Within r2SCAN ΔSCF on r2SCAN+rVV10 geometries, a surface Al atom (bonded to 3 O, and to Cl of the adsorbate; 0.4 Å above the adsorbate-free surface's top heavy atom; Al-O 1.69 to 1.84 Å, Al-adsorbate Cl 2.28 Å; one of 2 alike) beside the adsorbed product of the step SiCl3* → SiCl2* + Cl* (earlier: Si2Cl6 dissociates at its bond to SiCl3; SiCl3 = trichlorosilyl) on Al2O3(0001) (α phase, clean surface) (0.73 nm⁻² coverage) (remark: its lab check passed, but had no case like this; the product may have lower forms) is found to have a ΔEB(Al 2p3/2) relative to the substrate line of 0.86 eV, a ΔBE_initial(Al 2p3/2) vs. substrate peak of 0.61 eV and a screening component of the substrate-referenced aluminum 2p3/2 binding-energy shift of 0.25 eV.